Calculated properties

double perovskite Rb2AgSbCl6, biaxially strained by +2.4% in the (111) plane by PBE0@PBE => theoretical band gap E_g 2.9 eV
TlBiTe2 (thallium bismuth telluride) (#166) by HSE06@PBE => theoretical band gap E_g 0.7 eV